[LDA] CdZnO2 (space group P-4m2): elastic constant C44 = 36.81 GPa, Poisson's ratio (Hill average) = 0.413, longitudinal speed of sound in a polycrystal = 5.105 km/s, transverse speed of sound in a polycrystal = 1.966 km/s, elastic Debye temperature = 281.1 K
[MACE-MPA-0 (machine-learned potential)] MgZn₅S₂Te₄ (space group P3m1, #156): elastic constant C44 = 14.95 GPa, Poisson's ratio (Hill average) = 0.319, longitudinal speed of sound in a polycrystal = 3.823 km/s, transverse speed of sound in a polycrystal = 1.973 km/s, elastic Debye temperature = 218.1 K
[PET-MAD-S 1.6 (machine-learned potential)] InSiP (space group R3m, #160): elastic constant C44 = 31.68 GPa, Poisson's ratio (Hill average) = 0.276, Vickers hardness (empirical estimate) = 5.606 GPa, longitudinal speed of sound in a polycrystal = 5.435 km/s, transverse speed of sound in a polycrystal = 3.026 km/s, elastic Debye temperature = 349.1 K
[PET-OMAD-S (machine-learned potential)] Cd₂GeSiAs₄ (space group I-4, #82): elastic constant C44 = 37.29 GPa, Poisson's ratio (Hill average) = 0.298, longitudinal speed of sound in a polycrystal = 4.325 km/s, transverse speed of sound in a polycrystal = 2.320 km/s, elastic Debye temperature = 266.0 K
[SevenNet-l3i5 (machine-learned potential)] SrMgC₂O₆ (space group R-3, #148): elastic constant C44 = 28.72 GPa, Poisson's ratio (Hill average) = 0.311, longitudinal speed of sound in a polycrystal = 6.245 km/s, transverse speed of sound in a polycrystal = 3.268 km/s, elastic Debye temperature = 476.9 K
[PBEsol] HgZnSe₂ (space group P-4m2, #115): elastic constant C44 = 28.62 GPa, Poisson's ratio (Hill average) = 0.345, longitudinal speed of sound in a polycrystal = 3.496 km/s, transverse speed of sound in a polycrystal = 1.700 km/s, elastic Debye temperature = 193.2 K
[PET-OMAD-S (machine-learned potential)] LaPd₂Al₃ (space group P6/mmm, #191): elastic constant C44 = 51.05 GPa, Poisson's ratio (Hill average) = 0.283, longitudinal speed of sound in a polycrystal = 5.072 km/s, transverse speed of sound in a polycrystal = 2.791 km/s, elastic Debye temperature = 351.9 K
[WC] CaZnBr₂ (space group R-3m, #166): elastic constant C44 = -2.22 GPa
[PBEsol] In2SnSe (space group I-42d): elastic constant C44 = 21.48 GPa, Poisson's ratio (Hill average) = 0.325, longitudinal speed of sound in a polycrystal = 3.330 km/s, transverse speed of sound in a polycrystal = 1.695 km/s, elastic Debye temperature = 177.0 K
[PBEsol] Ba₂SrNBi (space group P4/mmm, #123): elastic constant C44 = 34.20 GPa, Poisson's ratio (Hill average) = 0.212, longitudinal speed of sound in a polycrystal = 3.604 km/s, transverse speed of sound in a polycrystal = 2.178 km/s, elastic Debye temperature = 227.8 K
[PBEsol] BaPt₃ (space group R-3m, #166): elastic constant C44 = 4.12 GPa, Poisson's ratio (Hill average) = 0.322
[EAM (force field)] TiPdNiAu (space group I-4m2): elastic constant C44 = 59.43 GPa, Poisson's ratio (Hill average) = 0.383, longitudinal speed of sound in a polycrystal = 4.066 km/s, transverse speed of sound in a polycrystal = 1.768 km/s, elastic Debye temperature = 239.0 K
[PBEsol] Ag₂CdGeTe₄ (space group I-4, #82): elastic constant C44 = 20.27 GPa, Poisson's ratio (Hill average) = 0.358, longitudinal speed of sound in a polycrystal = 3.299 km/s, transverse speed of sound in a polycrystal = 1.551 km/s, elastic Debye temperature = 165.0 K
[PET-OMAD-S (machine-learned potential)] Al2ZrTi (space group P4mm): elastic constant C44 = 59.93 GPa, Poisson's ratio (Hill average) = 0.360, longitudinal speed of sound in a polycrystal = 5.521 km/s, transverse speed of sound in a polycrystal = 2.581 km/s, elastic Debye temperature = 332.3 K
[PBEsol] MgZrIrAl (space group F-43m, #216): elastic constant C44 = 101.7 GPa, Poisson's ratio (Hill average) = 0.312, longitudinal speed of sound in a polycrystal = 5.278 km/s, transverse speed of sound in a polycrystal = 2.760 km/s, elastic Debye temperature = 362.2 K
[PET-OMat-S (machine-learned potential)] Zr₂V₃Mn (space group R-3m, #166): elastic constant C44 = 35.26 GPa, Poisson's ratio (Hill average) = 0.367, longitudinal speed of sound in a polycrystal = 5.363 km/s, transverse speed of sound in a polycrystal = 2.456 km/s, elastic Debye temperature = 327.2 K